According to GGA-PBEsol, the (100) surface of SrNi2P2 [I4/mmm] (15.6 Å film) has a vacuum work function of 3.81 eV. According to SOGGA, the (11-20) surface of Y2SnC [R-3m] (5.4 Å film) has a vacuum work function of 2.76 eV. At the HSEsol level, a (010) slab of intermetallic Ti$_{3}$Ru$_{3}$Ni$_{2}$Al$_{2}$ [Amm2, No. 38] (8.3 Å slab) shows a vacuum work function of 4.66 eV. At the r2SCAN+D3(BJ) level, a (010) slab of intermetallic MgPd$_{6}$Zn$_{5}$ [Cmmm, No. 65] (6.1 Å slab) shows a vacuum work function of 4.53 eV. At the DFT-LDA level, a (110) film of Pd2AgGa (about 8 Å thick, with Cd for the outermost Ag) shows a vacuum work function of 4.78 eV. According to r²SCAN, a (001) slab of yttrium copper phosphide (YCu$_{4}$P$_{2}$) [P4$_{2}$/mnm, No. 136] (7.5 Å slab) has a vacuum work function of 3.83 eV. At the DFT-LDA level, a (11$\bar{2}$0) slab of intermetallic Ni$_{2}$CuAl$_{2}$ [R3m, No. 160] (9.3 Å slab) shows a vacuum work function of 4.50 eV. At the HSE12 level, a (101) slab of tantalum gallium boride (Ta$_{4}$GaB) [P4/mcc, No. 124] (9.6 Å slab) shows a vacuum work function of 3.78 eV.